First-principles data

monoclinic In5Sn2Bi5 (#12)
functional: r2SCAN+rVV10
magnetization M: 0.00 μ_B/atom

orthorhombic Sc3PbS (#63)
functional: DFT-r2SCAN
crystal density: 5.72 g/cm3
decomposition energy ΔEd (compound minus competing phases): 17 meV per atom
cohesive energy Ec: 4.72 eV/atom
DOS(EF): 0.76 per eV per atom

triclinic Gd3CuO6 (#2), temperature: 300
functional: r2SCAN+U
remark: without scattering by spins
largest eigenvalue of κ_lat (r2SCAN+U, phonon BTE, T = 300 K): 4.05 W/mK
average lattice thermal conductivity of the isotopically pure crystal at room temperature (BTE, r2SCAN+U): 3.66 W/mK
a-axis lattice thermal conductivity κ_lat at room temperature (r2SCAN+U, phonon BTE): 4.03 W/mK
b-axis lattice thermal conductivity κl at room temperature from Boltzmann transport theory at the r²SCAN+U level: 3.84 W/mK
κph ∥ c (300 K, BTE, r2SCAN with Hubbard U): 3.18 W/mK

Bi2O2Se (I4/mmm)
functional: r2SCAN+rVV10
magnetization M: 0.00 μ_B/atom

orthorhombic V3Rh5 (#38)
functional: DFT-r2SCAN
magnetization M: 0.00 μ_B/atom

monoclinic Bi2ZnFe2O8(OH)2 (#14)
functional: r2SCAN+U
compression modulus: 70 GPa

orthorhombic BaCaSn (#62)
functional: r2SCAN+rVV10
remark: with a line 91% as strong at 163 cm⁻¹
frequency of the most intense infrared-active mode: 78 1/cm

In5Bi3 (I4/mcm), no spin
functional: r2SCAN+rVV10
compression modulus: 48 GPa

orthorhombic RbAu3Ga2 (#62), (210) slab
functional: DFT-r2SCAN
specific surface energy: 0.58 J m-2

TiTa2Se4 (C2/m)
functional: r2SCAN+rVV10
remark: the magnetic order is undecided
largest atom-resolved magnetic moment: 1.01 μB
magnetization: 0.11 T
abs(P(EF)): 33 %
energy gain of the FM state over the most stable alternative spin configuration: 5 meV per magnetic atom

cubic Fe5Co3 (#229), j: 1.3, double counting: fixed, bands: r2scan, kelvin: 600
functional: r2SCAN+DMFT at 600 K with J = 1.3 eV and a fixed double counting, paramagnetic, with an assumed rate for phonons
DMFT resistivity in the paramagnetic state at 600 K: 123 μΩ cm
Seebeck coefficient S of the paramagnetic phase at T = 600 K from DMFT: 1 uV/K

trigonal Ti2SnO6 (#162)
functional: r2SCAN+rVV10
magnetization M: 0.00 μ_B/atom